Computed values

| Compound | Space group | Functional | Result |
|---|---|---|---|
| Ba<sub>2</sub>CuAsO | #11 | r²SCAN+rVV10 | elastic constant (C44) 34.6 GPa; elastic constant (C55) 27.0 GPa; elastic constant (C66) 26.2 GPa; elastic constant (C15) 1.7 GPa; elastic constant (C25) 0.2 GPa; elastic constant (C35) 4.1 GPa |
| Sr3ZnIn3 | C2/m | DFT-r2SCAN | elastic constant (C11) 51.1 GPa; elastic constant (C12) 27.7 GPa; elastic constant (C13) 19.4 GPa; elastic constant (C22) 43.9 GPa; elastic constant (C23) 26.9 GPa; elastic constant (C33) 58.4 GPa |
| Mg<sub>3</sub>HfPd<sub>4</sub> | #139 | DFT-r2SCAN | elastic constant (C11) 181 GPa; elastic constant (C12) 64.7 GPa; elastic constant (C13) 103 GPa; elastic constant (C33) 128 GPa; elastic constant (C44) 52.6 GPa; elastic constant (C66) 20.5 GPa |
| Ba<sub>2</sub>InRuO<sub>6</sub> | #225 | DFT-r2SCAN | elastic constant (C11) 279 GPa; elastic constant (C12) 94.7 GPa; elastic constant (C44) 83.1 GPa |
| K<sub>3</sub>Cu<sub>3</sub>Nb<sub>2</sub>S<sub>8</sub> | #15 | r²SCAN+rVV10 | elastic constant (C44) 6.4 GPa; elastic constant (C55) 6.6 GPa; elastic constant (C66) 12.1 GPa; elastic constant (C15) -4.9 GPa; elastic constant (C25) -4.4 GPa; elastic constant (C35) -3.5 GPa |
| Na<sub>2</sub>MoO<sub>4</sub> | #70 | DFT-r2SCAN | elastic constant (C44) 2.7 GPa; elastic constant (C55) 19.1 GPa; elastic constant (C66) 17.9 GPa |
| RuAsTe | #14 | DFT-r2SCAN | elastic constant (C44) 85.9 GPa; elastic constant (C55) 79.5 GPa; elastic constant (C66) 104 GPa; elastic constant (C15) 6.5 GPa; elastic constant (C25) -14.7 GPa; elastic constant (C35) -22.4 GPa |
| alpha-P<sub>3</sub>N<sub>5</sub> | #15 | DFT-r2SCAN | elastic constant (C11) 312 GPa; elastic constant (C12) 107 GPa; elastic constant (C13) 88.8 GPa; elastic constant (C22) 214 GPa; elastic constant (C23) 126 GPa; elastic constant (C33) 238 GPa |
| Y<sub>2</sub>Pt<sub>5</sub>Ga<sub>4</sub> | #69 | DFT-r2SCAN | elastic constant (C44) 45.6 GPa; elastic constant (C55) 43.7 GPa; elastic constant (C66) 46.2 GPa |
| SnPTe<sub>3</sub> | #7 | r²SCAN+rVV10 | elastic constant (C11) 40.1 GPa; elastic constant (C12) 19.9 GPa; elastic constant (C13) 8.7 GPa; elastic constant (C22) 35.5 GPa; elastic constant (C23) 16.2 GPa; elastic constant (C33) 30.8 GPa |
| Ba2FeAs2O6 | C2/m | r²SCAN+U | elastic constant (C46) 0.8 GPa |
| Sr2MnSbO6 | I4/m | r²SCAN+U | elastic constant (C11) 285 GPa; elastic constant (C12) 89.5 GPa; elastic constant (C13) 103 GPa; elastic constant (C33) 200 GPa; elastic constant (C44) 69.6 GPa; elastic constant (C66) 104 GPa |